Ni5Fe(110) [P4/mmm], 5.2 Å thick film by EAM (force field) → surface energy 1.81 J/m²
Sn2Zn2Ca(100) [I4/mmm], 9.0 Å thick film by OFR2 (remark: doubtful: it includes the strain energy of another functional's geometry) → surface energy 0.57 J/m²
iridium monosilicide [P21/c] by r2SCAN → lattice constant a 4.603 Å, lattice constant b 4.537 Å, lattice constant c 5.762 Å, density 13.26 g/cm³, mean distance to the nearest neighbour 2.395 Å, β of the conventional cell 113.5 °; vs measured: IrSi (Pnma): density = 13.1 g/cm³
Ta4W2Mo3 [P-3m1] by GAM (remark: doubtful: it includes the strain energy of another functional's geometry) → formation energy -0.11 eV per atom